Computed values

β-Si3N4(0001) with 6.0 OH and 6.0 NH per nm², reaction OH* + EtOH → OEt* + H2O (EtOH = ethanol), 1.50 nm² cell by ωB97M-V//r2SCAN+rVV10 (remark: r2SCAN+rVV10 missed its lab check on barriers; the slab has a lower form) -> activation barrier relative to the adsorbed state 2.29 eV, E_TS relative to the separated reactants 1.53 eV
Cl-passivated Si(100)-2×1 with each dimer atom bonded to one Cl, reaction Cl* + SiMe3(NMe2) → NMe2* + SiMe3Cl (SiMe3(NMe2) = (dimethylamino)trimethylsilane), cell footprint 1.18 nm² by rev-vdW-DF2//r2SCAN+rVV10 (remark: r2SCAN+rVV10 missed its lab check on barriers; a higher saddle may lie on the way) -> activation barrier relative to the adsorbed state 1.84 eV, E_TS relative to the separated reactants 1.40 eV
otherwise H-terminated Ge(001)-(2×1), reaction SiH2Cl* → SiH* + HCl(g) (elimination from an adsorbed fragment; the group's Cl leaves with one of its own H atoms) at the two atoms of one dimer (Ge-SiH2Cl and Ge-H), cell cross-section 2.56 nm² parallel to the surface by ωB97M-V//r2SCAN+rVV10 with a CCSD(T) cluster correction (remark: not checked against measurements) -> activation barrier relative to the start of the reaction pathway 3.22 eV, reverse activation energy from the adsorbed products 0.60 eV
amorphous InGaZnO4 with 6.9 OH per nm², reaction O-H* + Ti(NMe2)4 → O-Ti(NMe2)3* + HNMe2 (first ligand exchange), 1.16 nm² cell by rev-vdW-DF2//r2SCAN+rVV10 (remark: r2SCAN+rVV10 missed its lab check on barriers; a barrierless path may exist; one patch of a glass that a learned potential made; other bonds change too) -> activation barrier relative to the start of the reaction pathway 0.00 eV, E_TS relative to separated reactants -1.79 eV, reverse activation energy from the adsorbed products 0.71 eV, energetic span δE, max(E_j − E_i) with state j after state i, desorption included 0.50 eV
α-cristobalite SiO2(101) with 4.9 single silanols per nm², etch step (*NH)2(*O)SiF + HF(g) + H2O(g) → (*NH)(*O)SiF2···*NH2 + H2O(g) (HF adding across the Si-N back bond, with H2O as the proton's relay; NH in place of two of the site's O neighbours), 1.63 nm² cell by ωB97M-V//r2SCAN+rVV10 (remark: r2SCAN+rVV10 missed its lab check on barriers) -> E_a from the adsorbed state 0.94 eV, transition state energy with respect to the separated reactants -0.20 eV, reverse activation energy from the adsorbed products 0.66 eV
Ru(0001) whose terrace holds 1.0 Cl atoms per nm², etch step *RuCl2 + *Cl → RuCl3(g) (the Ru is an adatom, and takes Cl from the terrace), simulation cell with a 1.01 nm² cross-section parallel to the surface by r2SCAN+rVV10 (remark: not checked against measurements; the products lie above the transition state; the saddle covers only part of the step; the saddle may be that of another motion) -> activation barrier 0.71 eV
amorphous Al2O3 with 7.2 OH per nm², reaction [C5H7O2]* + Mo(PhEt)2 → [C5H7O2]Mo(PhEt)* + PhEt (Mo(PhEt)2 = bis(ethylbenzene)molybdenum) at a full inhibitor layer of acetylacetone (enol) (bound by Hacac + OH* → C5H7O2* + H2O; 3.6 per nm²), less one molecule per cell,, 1.11 nm² cell by rev-vdW-DF2//r2SCAN+rVV10 (remark: not checked against measurements; a lower path may exist; crowded by its periodic images; from a constrained structure, not a true saddle; one patch of a glass that a learned potential made; the slab has a lower form) -> activation barrier relative to the adsorbed state 3.04 eV
Co(0001) surface with a full monolayer of hydrogen adsorbed at fcc sites, reaction aniline → C6H6N* + H* (by C-H scission), cell footprint 0.84 nm² by r2SCAN+rVV10 (remark: this method missed its lab check on barriers) -> activation barrier relative to the adsorbed state 2.28 eV, E_TS relative to the separated reactants 1.57 eV
bare (110) surface of rutile TiO₂, etch step CF3I(g) → CF3 (on 1 O and 1 Ti) + I (on 1 Ti) (CF3I breaking its C-I bond), simulation cell with a 1.15 nm² cross-section parallel to the surface by HSE06-D3(BJ)//r2SCAN+rVV10 (remark: not checked against measurements; sensitive to the slab's thickness) -> E_a from the adsorbed state 2.22 eV, transition state energy with respect to the separated reactants 1.48 eV, reverse activation barrier, E_a,rev 3.60 eV, effective activation energy E_a,eff (largest uphill climb from any state to a later one) 2.22 eV
otherwise hydrogen-terminated GaN(0001) surface with one substitutional indium atom on the nearest same-sublattice top-layer site not bonded to the reaction site, reaction NH3(g) + CH3* → NH2* + CH4(g) (exchange with a surface group; the molecule's H atom bonds to the surface group's C atom, and the rest of the molecule stays on the surface) at a surface Ga atom, 75% H coverage of the top-layer atoms, H bonded to a neighbouring Ga, lateral cell area 1.05 nm² by HSE06-D3(BJ)//r2SCAN+rVV10 (remark: not checked against measurements) -> E_a from the adsorbed state 1.57 eV, E_TS relative to separated reactants -0.37 eV, reverse activation energy from the adsorbed products 0.25 eV
amorphous HfO2 with 6.7 F per nm², ligand transfer F* + Al(C2H5)3 → C2H5* + AlF(C2H5)2, which hands C2H5 to a top Hf atom (originally bonded to 5 F and 1 O), 1.19 nm² cell by RPBE//r2SCAN+rVV10 (remark: r2SCAN+rVV10 missed its lab check on barriers; a higher saddle may lie on the way; a lower path may exist; one patch of a glass that a learned potential made; the barrier may be largely the molecule's release from another site; the surface is metastable, as it has a lower form) -> E_a from the adsorbed state 0.93 eV, transition state energy with respect to the separated reactants 1.05 eV, reverse activation energy from the adsorbed products 1.29 eV, highest overall barrier between any state and a later state, with the desorption step counted 1.05 eV
Re(0001) whose terrace holds 5.7 Cl atoms per nm², etch step *ReCl2 + *Cl → ReCl3(g) (the Re is an adatom, and takes Cl from the terrace), simulation cell with a 1.05 nm² cross-section parallel to the surface by rev-vdW-DF2//r2SCAN+rVV10 (remark: not checked against measurements) -> activation barrier 0.92 eV, reverse activation energy from the adsorbed products 0.31 eV
otherwise H-terminated GaN(0001), reaction SiH4(g) + NH2* → NH(SiH3)* + H2(g) (exchange with a surface group; the two bonds swap partners) at a surface Ga atom, 75% H coverage of the top-layer atoms, H bonded to a neighbouring Ga, lateral cell area 1.05 nm² by ωB97M-V//r2SCAN+rVV10 (remark: not checked against measurements; a higher saddle may lie on the way; the saddle covers only a later part of the step; the surface rearranged as it relaxed) -> activation barrier relative to the start of the reaction pathway 1.46 eV, E_TS relative to separated reactants -0.29 eV, reverse activation energy from the adsorbed products 0.55 eV
model native oxide of Mo: a-MoO₃, 4.1 OH nm⁻², reaction HfCp2Me2 → Hf(C5H5)2Me* + Me* (HfCp2Me2 = bis(cyclopentadienyl)dimethylhafnium), cell footprint 1.46 nm² by r2SCAN+rVV10 (remark: this method missed its lab check on barriers; from a constrained structure, not a true saddle; one patch of a glass that a learned potential made) -> activation barrier relative to the adsorbed state 0.82 eV, E_TS relative to the separated reactants -0.09 eV
Cu₂O(100) with 5.6×10¹⁴ cm⁻² bridging OH (copper native oxide model), reaction C4H10O3P* + H2O → BuPO3H2 + OH* at a full inhibitor layer of butylphosphonic acid (bound by BuPO3H2 + OH* → PC4H10O3* + H2O; 5.6 per nm²), cell footprint 1.43 nm² by rev-vdW-DF2//r2SCAN+rVV10 (remark: r2SCAN+rVV10 missed its lab check on layers' densities and losses; a higher saddle may lie on the way) -> activation barrier relative to the adsorbed state 1.36 eV, E_TS relative to the separated reactants 1.24 eV
otherwise H-covered 4H-SiC(0001) with bilayer steps, reaction PH3(g) → PH2* + H* (dissociative adsorption; PH2 goes to the Si atom and H to the C atom) at an atom of a step's edge and the lower terrace's nearest (bare C and bare Si), 2.62 nm² cell by HSE06-D3(BJ)//r2SCAN+rVV10 (remark: r2SCAN+rVV10 missed its lab check on barriers) -> E_a from the adsorbed state 0.10 eV, E_TS relative to separated reactants -1.72 eV, barrier for the reverse reaction 2.24 eV
β-ZrF4(100), ligand transfer F* + HI → I* + HF, which hands I to a top Zr atom (originally bonded to 6 F), 1.54 nm² cell by r2SCAN+rVV10 (remark: this method missed its lab check on barriers; a lower path may exist) -> E_a from the adsorbed state 0.68 eV, transition state energy with respect to the separated reactants 0.06 eV, reverse activation energy from the adsorbed products 0.24 eV, highest overall barrier between any state and a later state, with the desorption step counted 0.98 eV
amorphous Si₂N₂O surface terminated with 1.7 NH₂, 3.4 OH and 3.4 NH groups per nm², reaction O-H* + AsH3 → O-AsH2* + H2, cell footprint 1.18 nm² by HSE06-D3(BJ)//r2SCAN+rVV10 (remark: r2SCAN+rVV10 missed its lab check on barriers; its edge-sharing tetrahedra may be unusually reactive; one patch of a glass that a learned potential made; the slab has a lower form) -> activation barrier relative to the adsorbed state 2.45 eV, E_TS relative to the separated reactants 2.06 eV
hydroxylated ZrO₂ (monoclinic) (1̄11), 4.5 bridging OH/nm^2, reaction O-H* + (O)2Zr(C5H5)(NMe2)* → (O)3Zr(C5H5)* + HNMe2 (later ligand exchange; following O-H* + ZrCp(NMe2)3 → O-Zr(C5H5)(NMe2)2* + HNMe2 and then O-H* + O-Zr(C5H5)(NMe2)2* → (O)2Zr(C5H5)(NMe2)* + HNMe2; the grafted Zr is bonded to three O of the surface), cell cross-section 1.33 nm² parallel to the surface by HSE06-D3(BJ)//r2SCAN+rVV10 (remark: r2SCAN+rVV10 missed its lab check on barriers) -> activation barrier 1.12 eV, reverse activation energy from the adsorbed products 0.74 eV, energetic span δE, max(E_j − E_i) with state j after state i, desorption included 1.45 eV
bare TiN(100), reaction MoO2Br2 → MoO2Br* + Br*, 1.16 nm² cell by r2SCAN+rVV10 (remark: this method missed its lab check on barriers) -> activation barrier relative to the adsorbed state 0.67 eV, E_TS relative to the separated reactants -4.20 eV
otherwise pristine GaAs(001)-(2×4)β2, reaction PH2* → PH* + H* (decomposition of an adsorbed fragment; the group's H moves to a surface As atom that is three or more bonds from its site, and its P atom bonds to a surface Ga atom that is two bonds from its site) at a threefold atom at the trench's edge and the dimer atom that it bears (Ga-PH2 and As-H), cell cross-section 2.55 nm² parallel to the surface by rev-vdW-DF2//r2SCAN+rVV10 (remark: r2SCAN+rVV10 missed its lab check on barriers) -> activation barrier 1.00 eV, barrier for the reverse reaction 0.16 eV
Mo(110) clean surface, reaction Mo(CO)6 → Mo(CO)5* + CO* (dissociative adsorption), cell cross-section 1.12 nm² parallel to the surface by r2SCAN+rVV10 (remark: this method missed its lab check on barriers; a higher saddle may lie on the way; the saddle covers only a later part of the step) -> activation barrier relative to the start of the reaction pathway 0.03 eV, E_TS relative to separated reactants -5.32 eV, barrier for the reverse reaction 0.45 eV
bare Cu(111), reaction CH3S* + H2O → MeSH + OH* at a full inhibitor layer of methanethiol (bound by MeSH → CH3S* + ½ H2; 6.1 per nm²), 1.48 nm² cell by rev-vdW-DF2//r2SCAN+rVV10 (remark: r2SCAN+rVV10 missed its lab check on layers' densities and losses; a higher saddle may lie on the way; a lower path may exist) -> activation barrier relative to the adsorbed state 0.94 eV, E_TS relative to the separated reactants 0.69 eV
bare W(110), reaction RuCpEt(CO)2 → C9H9O2Ru* + H* (by C-H scission; RuCpEt(CO)2 = dicarbonyl(cyclopentadienyl)(ethyl)ruthenium), 1.13 nm² cell by optB88-vdW//r2SCAN+rVV10 (remark: r2SCAN+rVV10 missed its lab check on barriers) -> activation barrier relative to the adsorbed state 0.21 eV, E_TS relative to the separated reactants -3.43 eV